Pt₃Tc in I4/mmm, #139
functional: DFT-r2SCAN
unscreened Drude plasma energy: 3.68 eV
quasi-static Q_LSPR (−ε1/ε2) at 633 nm: 0.66
absorptance averaged over the solar spectrum in the opaque limit: 25 %
visible light transmittance of a 10 nm film: 11 %
interband ε2 averaged over 800–2500 nm: 106

CoPdScSn in F4̄3m, #216
functional: DFT-r2SCAN
ε1 at 633 nm: 7.8
imaginary part of the relative permittivity at 633 nm: 14

Fe₃Zn₂ in P1̄, #2
functional: DFT-r2SCAN
electron occupation of the 3d subshell per iron atom: 6.8
centroid of the occupied Fe 3d PDOS (EF = 0): -2.56 eV
electron occupation of the 3d subshell per zinc atom: 10
centroid of the occupied Zn 3d PDOS (EF = 0): -7.59 eV

CaGe₂Ir in Immm, #71
functional: DFT-r2SCAN
heat of formation: -0.6 eV/atom

Ag₂MnS₄Sn in I4̄, #82
functional: DFT-r2SCAN
Mn–S nearest-neighbor distance: 2.41 Å
Sn–S nearest-neighbor distance: 2.42 Å
Ag–S nearest-neighbor distance: 2.55 Å

inverse spinel nickel cobaltite in Imma, #74
functional: r²SCAN+U
electron occupation of the 3d subshell per nickel atom: 8.1
VBM-referenced center of mass of the occupied Ni 3d partial DOS: -3.24 eV
electron occupation of the 3d subshell per cobalt atom: 7.2
VBM-referenced center of mass of the occupied Co 3d partial DOS: -2.18 eV
electron occupation of the 2p subshell per oxygen atom: 5.1
VBM-referenced center of mass of the occupied O 2p partial DOS: -3.80 eV

NaSn(C2O4)F·H2O in P-1
functional: r²SCAN+rVV10
incompressibility: 23 GPa

C₁₂H₁₆N₆O₂₀Zn in P1̄, #2
functional: r²SCAN+rVV10
O–H nearest-neighbor distance: 0.97 Å
C–H nearest-neighbor distance: 1.08 Å
O–N nearest-neighbor distance: 1.22 Å
C–O nearest-neighbor distance: 1.24 Å
nearest-neighbour C–C distance: 1.37 Å
Zn–O nearest-neighbor distance: 2.02 Å

Ca₂Na₃O₆Ta in Fddd, #70
functional: DFT-r2SCAN
mean Bader atomic volume of sodium: 8.3 Å³
mean Bader atomic volume of calcium: 11.4 Å³
mean Bader atomic volume of tantalum: 9.2 Å³
mean Bader atomic volume of oxygen: 15.9 Å³

Hf₃RuZn₂ in P4/mmm, #123
functional: DFT-r2SCAN
ρλ along the worst axis: 50.8 ×10⁻¹⁶ Ω m²

Br₈Ga₂Mn₃ in C2/m, #12
functional: r²SCAN+U+rVV10
volume: 30 Å³ per atom

C₇H₇N₃O₃ in Pmn2₁, #31
functional: r²SCAN+rVV10
electron occupation of the 2p subshell per nitrogen atom: 2.6
VBM-referenced center of mass of the occupied N 2p partial DOS: -5.39 eV

Mo₃Se₆Te₂W in P3m1, #156
functional: r²SCAN+rVV10
heat of formation: -0.6 eV/atom

B₆GaO₁₈Sr₆Y in R3̄, #148
functional: DFT-r2SCAN
average QTAIM charge of Sr: 1.66 e
average QTAIM charge of Y: 2.29 e
average QTAIM charge of Ga: 2.05 e
average QTAIM charge of B: 2.39 e
average QTAIM charge of O: -1.59 e

AlBa₂CaSn₂ in Ibam, #72
functional: DFT-r2SCAN
principal EFG component Vzz at the Ba site: 6.56 ×10²¹ V/m²
barium electric field gradient (EFG) asymmetry parameter: 0.76
magnitude of e²qQ/h at the Ba site: 37.4 MHz
highest Ba NQR frequency: 20.4 MHz
principal EFG component Vzz at the Ca site: 1.97 ×10²¹ V/m²
calcium electric field gradient (EFG) asymmetry parameter: 0.61

AlLa₆Te₅ in C2/m, #12
functional: r²SCAN+rVV10
La–Al nearest-neighbor distance: 3.12 Å
La–Te nearest-neighbor distance: 3.23 Å

Cl₅O₂Pu₂ in Cmmm, #65
functional: r²SCAN+U
net spin moment: 0.8 μB/atom

Au₆CuSn in C2/m, #12
functional: DFT-r2SCAN
imaginary dielectric function ε2 (interband only) at 3 eV: 8.8
imaginary dielectric function ε2 (interband only) at 5 eV: 5.3

K9Fe2O7 in P213
functional: r²SCAN+U
volume: 18 Å³ per atom

Sc3Ag2Zn9 in Immm
functional: DFT-r2SCAN
principal EFG component Vzz at the Ag site: -4.35 ×10²¹ V/m²
silver electric field gradient (EFG) asymmetry parameter: 0.89

filled skutterudite Os₄Sb₁₂Sr
functional: DFT-r2SCAN
color coordinate L*: 75
CIELAB a* (+ red, − green): 2
yellowness (b*): -2
chroma (C*ab): 2

C₂₈H₂₈Cl₆Fe₂N₄O₂S₂ in P1̄, #2
functional: r²SCAN+rVV10 shifted to the HSE06 gap
direct absorption edge (α = 1 μm⁻¹): 3.80 eV
calculated absorption onset energy minus bandgap: 0.02 eV
direct absorption edge (α = 10 μm⁻¹): 3.86 eV
absorption coefficient at 589 nm from direct transitions: 0.00 per μm
ideal solar cell efficiency for a 0.5 μm thick absorber with direct absorption only: 0.3 %

Cu₂GeSeTe₂ in Imm2, #44
functional: r²SCAN+rVV10
ε1 at 633 nm: 5.2
imaginary part of the relative permittivity at 633 nm: 5.5

AgAl₃Ni₂ in P4/mmm, #123
functional: DFT-r2SCAN
450 nm reflectance: 54 %
550 nm reflectance: 47 %
633 nm reflectance: 48 %
650 nm reflectance: 47 %

F₆KPb₂Rb in Amm2, #38
functional: DFT-r2SCAN
electron occupation of the 4p subshell per rubidium atom: 6.0
VBM-referenced center of mass of the occupied Rb 4p partial DOS: -9.44 eV
electron occupation of the 3p subshell per potassium atom: 6.0
VBM-referenced center of mass of the occupied K 3p partial DOS: -12.11 eV
electron occupation of the 6s subshell per lead atom: 1.8
VBM-referenced center of mass of the occupied Pb 6s partial DOS: -5.10 eV

GeHf₂Ir₅ in Pbam, #55
functional: DFT-r2SCAN
ε1 at 633 nm: 14
imaginary part of the relative permittivity at 633 nm: 23

Eu₂GeNi₄Si₃ in P4mm, #99
functional: DFT-r2SCAN
Eu 5d partial density of states at the Fermi level per eV per Eu atom: 0.59
Eu 4f partial density of states at the Fermi level per eV per Eu atom: 1.33
Ni 3d partial density of states at the Fermi level per eV per Ni atom: 0.74
Ge 4s partial density of states at the Fermi level per eV per Ge atom: 0.034
Ge 4p partial density of states at the Fermi level per eV per Ge atom: 0.42
Si 3p partial density of states at the Fermi level per eV per Si atom: 0.39

AsBa₂P in Cm, #8
functional: r²SCAN+rVV10
principal EFG component Vzz at the As site: 27.2 ×10²¹ V/m²
arsenic electric field gradient (EFG) asymmetry parameter: 0.03
magnitude of e²qQ/h at the As site: 204 MHz
highest As NQR frequency: 102 MHz
principal EFG component Vzz at the P site: 11.4 ×10²¹ V/m²
phosphorus electric field gradient (EFG) asymmetry parameter: 0.02

CaMg₂Zn in Cmcm, #63
functional: DFT-r2SCAN
electron occupation of the 3d subshell per zinc atom: 10
centroid of the occupied Zn 3d PDOS (EF = 0): -7.27 eV

K₂CrCl₅·H₂O in Pnma, #62
functional: r²SCAN+U
net spin moment: 0.0 μB/atom

AgAu₉Cu₂ in P4/mmm, #123
functional: DFT-r2SCAN
unscreened Drude plasma energy: 7.56 eV
lowest principal unscreened plasma frequency: 7.46 eV
quasi-static Q_LSPR (−ε1/ε2) at 633 nm: 2.4
absorptance averaged over the solar spectrum in the opaque limit: 21 %
visible light transmittance of a 10 nm film: 51 %
energy width ΔE of the hyperbolic window: 0.00 eV

MnRh₅Sc₆ in Immm, #71
functional: DFT-r2SCAN
magnetization: 0.24 T
spin polarization ratio at the Fermi level: 50 %